{"compound": "thallium cerium bismuth sulfide Tl3Ce2BiS6", "space_group": "C2/m", "method": "r2SCAN+rVV10", "electron effective mass m_n* (density of states) [m_0]": 0.41, "N_c at 300 K [cm⁻³]": 6.6e+18, "separation between the lowest conduction band and the next one of the same spin [eV]": 0.49, "effective hole mass for density of states calculations [m_0]": 35, "effective density of states in the valence band at 300 K [cm⁻³]": 5.1e+21, "splitting between the top valence band and the next same-spin band [eV]": 1.09}